Simulation summary

At the r2SCAN level, epsilon-Cu3Sb (Pmmn) shows an enthalpy of formation of 0.10 eV atom⁻¹. Measurements on Cu3Sb (phase not stated) find a formation enthalpy of -2.5 kcal/mol (298 K).
At the r2SCAN level, WN2 (P63/mmc) shows an enthalpy of formation of -0.36 eV atom⁻¹.